Simulation summary

amorphous InGaZnO4 of low density (5.24 g/cm³), O atom (neighbours Ga at 1.83 Å (which has 4 O), Ga at 1.87 Å (3 O), In at 2.34 Å (5 O); 2.72 Å from the defect) at an O vacancy (charge +1; the missing O was bonded to 2 Ga and 1 Zn; nearest metals Ga at 1.8 Å, Zn at 2.1 Å, Ga at 2.7 Å, Zn at 3.1 Å and Zn at 3.6 Å); LAK on r2SCAN geometries (remark: not checked against measurements; a learned potential made the glass; this form is never the stable one in HSE06); contact hyperfine parameter for O-17 -71.0 MHz; ¹⁷O hyperfine tensor eigenvalue closest to zero -62.3 MHz; ¹⁷O hyperfine coupling A_yy (intermediate-magnitude principal value) -62.4 MHz; ¹⁷O hyperfine principal value (largest in magnitude) -88.4 MHz